Calculated properties

At the r2SCAN+rVV10 level, Ti₅NbNi₆ (space group Immm) shows a DOS near E_F (about ±0.4 eV) of 0.898 states/eV per atom.

According to vdW-DF3-opt2, Cs₄RbKAs₂ (space group P6̄m2) (remark: doubtful: it includes the strain energy of another functional's geometry) has a ΔE_f of -0.37 eV per atom.

According to HISS+SOC, Mg₂AgF₅ (space group Cmcm) (+1% biaxial strain in the (001) plane) has an atomic volume of 12.7 Å3/atom.

According to r²SCAN, NaLaTi2O6 (space group P4/mmm) has an atomic volume of 11.7 Å3/atom.

According to PET-MAD-S 1.6 (machine-learned potential), Zr2PdZn (space group Fm-3m) (remark: without LO-TO splitting) has a highest Γ-point phonon frequency of 180 cm^-1.

At the r2SCAN+D3(BJ) level, C₆H₁₄AgN₄O₁₂ (space group P1̄) shows a first-shell Ag bond distance (max.) of 2.179 angstrom.

According to r²SCAN, Eu₆Pt₂Au (space group P3̄1m) has a ΔE_f of -0.73 eV per atom.

According to AM05, TiCr2Ag9 (space group P4/mmm) has a DOS near E_F (about ±0.4 eV) of 0.603 states/eV per atom, a DOS spin polarization near E_F of 20.22 % and a max. atomic spin moment m_s of 3.907 μ_B.

According to GGA-PBEsol, Cs₆H₄ClF (space group C2/m) has an atomic volume of 31.6 Å3/atom.

At the GGA-PBEsol level, K₂Ga₂As₃ (space group P2₁/c) shows a directional harmonic mean hole mass ⟨1/m_h*⟩⁻¹ of 0.372 m_0.

According to MVS, FeCo₃ (space group P6̄m2) has a DOS near E_F (about ±0.2 eV) of 0.942 states/eV per atom, a mean Fermi velocity ⟨v_F⟩ of 2.679 10⁵ m/s, a DOS spin polarization near E_F of -74.90 % and a max. atomic spin moment m_s of 2.726 μ_B.

According to optB86b-vdW, PuIn₂ (space group Cmmm) (+0.75% biaxial strain in the (100) plane) (remark: not the ground state) has a DOS near E_F (about ±0.4 eV) of 2.455 states/eV per atom and a max. atomic spin moment m_s of 5.212 μ_B.